DFT results

Q: What does HSE give for a Ru atom occupying a Hf lattice site in 1T-hafnium disulphide in P3̄m1?
A: The max. stable charge state q is 0.00 e and the minimum stable charge q_min is -2 e.

Task: estimate the rev-vdW-DF2 result for the reaction Al(acac)(CH3)2* → Al(CH3)2* + acac* on Al-terminated θ-CuAl2(001) (acac: acetylacetonate).
Answer: Al–O distance in the transition state, breaking bond 3.06 Å, magnitude of the TS imaginary frequency with the slab atoms held fixed 40 cm^-1, net atomic Bader charges summed over the adsorbate in the transition state -2.26 e and zero-point energy correction to the forward activation energy -0.04 eV

Q: What does DD-r2SCAN give for a Ge atom occupying a Hf lattice site in ordered Hf₀.₅Zr₀.₅O₂ in Pc (ordered alloy, ground-state structure in each charge state) (remark: not checked against measurements)?
A: The P_min (q = 0), lowest principal value of the elastic dipole tensor Pij (P > 0 for expansion) is -8.4 eV, the middle principal value of the elastic dipole tensor Pij at q = 0 (positive = expands the crystal) is -4.3 eV and the P1 in the 0 charge state (elastic dipole principal values ordered P1 ≥ P2 ≥ P3, positive for dilatation of the crystal) is 6.5 eV.

Task: estimate the r2SCAN on HSE06 geometries result for the C-C pair (C_N–C_N) in β-trisilicon tetranitride (charge -1, spin 1/2, on the N site with 3 Si at a mean 1.73 Å and the N site with 3 Si at a mean 1.73 Å, about C3h symmetry, nucleus: N with 3 Si at 1.74 Å, 3.0 Å from the atom with the most spin, mean of 2 alike) (remark: this charge is never the stable one).
Answer: ¹⁴N quadrupole coupling constant e²qQ/h -2.26 MHz and Voronoi spin population of the atom 0.028 electrons

Task: estimate the HSE result for a-InGaZnO (In:Ga:Zn = 1:2:1) with one O atom replaced by Cl (O site with bonds to Ga (1.84, 1.87 Å) and Zn (2.33 Å) before defect formation, εF at the CBM, μ = ½E(Cl₂) and ½E(O₂)) (remark: a learned potential made the glass; not checked against measurements; one site in one model).
Answer: E_f (q = +1) 1.17 eV and E_f (q = -1) 2.85 eV

Task: estimate the a collision-limit estimate on ωB97M(2)//PBE0-D3(BJ) result for the gas-phase reaction Sr(Me-amd)2 → Sr(Me-amd) + Me-amd (Me-amd: N,N'-dimethylacetamidinato) (remark: not checked against measurements).
Answer: log10 of an upper bound on the high-pressure rate constant in s⁻¹ at 200 °C -23.4, log10 of an upper bound on the high-pressure rate constant in s⁻¹ at 300 °C -15.8 and log10 of an upper bound on the high-pressure rate constant in s⁻¹ at 400 °C -10.4

Task: estimate the r2SCAN-D4//ωB97X-D3(BJ) result for the gas-phase dissociative electron attachment e⁻ + Li(OAc) → Li⁻ + OAc (remark: not checked against measurements).
Answer: thermochemical reaction threshold ΔE(0 K) 4.33 eV

Task: estimate the optB88-vdW//r2SCAN+rVV10 result for the reaction [C4H4N]* + Hf(NMe2)4 → NMe2* + [C4H4N]Hf(NMe2)3 (Hf(NMe2)4 = tetrakis(dimethylamido)hafnium) at a full inhibitor layer of pyrrole (bound by pyrrole + OH* → C4H4N* + H2O; 3.3 per nm²), less one molecule per cell, on amorphous HfO2 with 6.7 OH per nm² (1.19 nm² cell) (remark: not checked against measurements; from a constrained structure, not a true saddle; one patch of a glass that a learned potential made; the products lie above the transition state).
Answer: transition-state energy relative to the separated reactants -0.70 eV

Q: What does GGA-PBEsol give for the exchange of a host Al atom with a neighboring Al vacancy in Zr₄Al₃ in P6/mmm (jump vector (0.5, 0.5, 0) in fractional coordinates, jump length 2.72 Å) (remark: not checked against measurements)?
A: The saddle-point energy relative to the initial state is 1.04 eV.

Q: What does HSE give for B on Si's site with added H near the interface of HfO2/SiO2 on Si0.75Ge0.25(001) strained to Si (depth 3.1 Å in Si₀.₇₅Ge₀.₂₅ from interface 1, upper Si₀.₇₅Ge₀.₂₅(001)/SiO₂ interface) (remark: one site in one model; shallow levels aren't counted)?
A: The charge state stable throughout the band gap of Si₀.₇₅Ge₀.₂₅ is 0.00 e.

Task: estimate the r2SCAN ΔSCF on r2SCAN+rVV10 geometries result for an F atom (bonded to Ru of the surface; F-surface Ru 2.10 Å) of reacted ClF3 (split into ClF2 (on Ru) and F (on Ru)) on H/Ru(0001) (1 ML, fcc hollow) (coverage 0.99 × 10¹⁴ cm⁻²) (remark: its lab check passed, but had no case like this; other products may be lower).
Answer: F 1s core-level binding energy relative to EF (calibrated against one experimental peak) 682.49 eV

Q: What does HSE06 + a hydrogenic model with r2SCAN's band mass give for Be on In's site in zinc-blende InAs in F-43m (remark: spin-orbit coupling matters here, and is left out; this method missed its lab check)?
A: The acceptor ionization energy (0/−1) is 0.02 eV and the E_CBM - E(0/−1) is 0.40 eV.

Task: estimate the rev-vdW-DF2//r2SCAN+rVV10 result for the reaction [CH3S]* + Ru(tmm)(CO)3 → [CH3S]Ru(tmm)(CO)2* + CO (Ru(tmm)(CO)3 = tricarbonyl(trimethylenemethane)ruthenium) at a full inhibitor layer of methanethiol (bound by MeSH → CH3S* + ½ H2; 6.1 per nm²), less one molecule per cell, on pristine Cu(111) (1.48 nm² surface unit cell) (remark: not checked against measurements; the separated products may be too high).
Answer: reaction energy from the separated reactants to the separated products 0.89 eV

Task: estimate the HSE06 ΔSCF on r2SCAN+rVV10 geometries result for an N atom (bonded to N and C, and to Si of the surface) of intact adsorbed benzotriazole on clean Si(100)-p(2×2) with buckled dimers (coverage 0.85 × 10¹⁴ cm⁻²) (remark: its lab check passed, but had no case like this; less sure, as electrons probably drifted into a level that the hole pulls down).
Answer: binding energy Eb of the nitrogen 1s level with respect to the vacuum level of the surface without adsorbates (calibrated to one measured line) 406.25 eV

Task: estimate the DD-r2SCAN result for a Si-site vacancy in sinoite (disilicon dinitride oxide) (total spin moment of 1 μB in the +1 charge state and 0 μB in the 0 charge state) (remark: such values missed their lab check).
Answer: Eem for electron capture at q = +1 (vertical, if radiative) 4.67 eV, vertical absorption energy for exciting an electron from the defect at charge 0 to the conduction band 6.98 eV, vertical photoluminescence energy for hole capture at charge 0 1.06 eV and E_abs for hole photoemission to the valence band from q = +1 (vertical) 3.38 eV

Q: What does DFT-LDA give for ZrO₂:Si (polar orthorhombic, Pca2_1) with Si on 6.25% of cation sites and 1.56% of O sites vacant, the vacancies uncompensated (zero stress, one Zr₃₀Si₂O₆₃ SQS supercell, coherent switching, oxygen moving across the cation planes, Pbcm pathway) (remark: the same calculation in r2SCAN+rVV10 missed its lab check; real films switch at far lower fields)?
A: The forward-switching intrinsic Ec, from the steepest gradient of the energy–polarization path is 25.7 MV/cm and the Ec,int from the path's maximum slope, backward direction is 22.0 MV/cm.